Simulation summary

crystal	space group	system	method	remark	result
SrO3	Aea2, #41	holes	r2SCAN + spin-orbit coupling	-	highest power factor normalised by the relaxation time at 300 K 5.8 ×10¹⁰ W/(m K² s); highest power factor normalised by the relaxation time at 600 K 15 ×10¹⁰ W/(m K² s); highest power factor normalised by the relaxation time at 900 K 23 ×10¹⁰ W/(m K² s)
TiAl2Br8	Pnnm, #58	at T = 300 K	r2SCAN+U+rVV10	-	phonon frequency at which cumulative κ_lat reaches 50% of the total 27 cm⁻¹; phonon frequency at which cumulative κ_lat reaches 90% of the total 96 cm⁻¹
Y2Ti2O7 (yttrium dititanate)	C2/m, #12	at T = 300 K	DFT (r2SCAN)	-	phonon frequency at which cumulative κ_lat reaches 50% of the total 63 cm⁻¹; phonon frequency at which cumulative κ_lat reaches 90% of the total 317 cm⁻¹
Ca2ZnSb2	Ibam	-	r2SCAN+rVV10	without LO-TO splitting	highest optical phonon frequency at Γ 209 cm⁻¹
Ba3B2N4 (barium nitridoborate)	P2_12_12_1, #19	-	DFT (r2SCAN)	signs depend on the cell's orientation	piezoelectric charge constant (d14) -6.0 pC/N; piezoelectric charge constant (d25) -6.5 pC/N; piezoelectric charge constant (d36) -9.4 pC/N
VGaMgO4	P4_122, #91	at T = 300 K	r2SCAN+U	-	lattice thermal conductivity along the a axis within a single 100 nm grain 13 W m⁻¹ K⁻¹; b-axis κph within one 100 nm crystallite 13 W m⁻¹ K⁻¹; lattice thermal conductivity κL of an individual 100 nm crystallite along the c axis 12 W m⁻¹ K⁻¹
Al4CdSb4S	R3m, #160	-	r2SCAN+rVV10 and r2SCAN	-	elastic tensor component C11 102 GPa; elastic tensor component C12 36.9 GPa; elastic tensor component C13 32.0 GPa; elastic tensor component C33 109 GPa; elastic tensor component C44 24.6 GPa; elastic tensor component C14 -8.7 GPa
La2CuInS5	Pnma	at 300 K	DFT (r2SCAN)	-	force from third-order IFCs as % of that from second-order IFCs at classical thermal displacements 19; percent 4-phonon contribution to τ⁻¹ of heat-carrying phonons 14; Wigner coherence term as a percentage of total κL 23
MgAg2CaF6	P2_1/c, #14	electrons	HSE06 + spin-orbit coupling	-	300 K Seebeck coefficient when doped to 1e+18 carriers per cubic centimeter -410 μV K⁻¹; 300 K Seebeck coefficient when doped to 1e+19 carriers per cubic centimeter -219 μV K⁻¹; 300 K Seebeck coefficient when doped to 1e+20 carriers per cubic centimeter -71 μV K⁻¹
SnS (tin monosulfide)	Cmc2_1, #36	-	r2SCAN and r2SCAN+rVV10	-	highest polar LO phonon frequency 296 cm⁻¹
Sr3LaTa3O12	R3m	electrons	HSE06 + spin-orbit coupling	-	peak relaxation-time-normalized power factor at 300 K with S at least 100 μV K⁻¹ in absolute value 8.9 ×10¹⁰ W/(m K² s)
mullite-type Al4Bi2O9	-	at T = 300 K	DFT (r2SCAN)	-	phonon thermal conductivity along the a axis 7.9 W m⁻¹ K⁻¹; κph ∥ b 9.2 W m⁻¹ K⁻¹; LTC along the c-axis 9.3 W m⁻¹ K⁻¹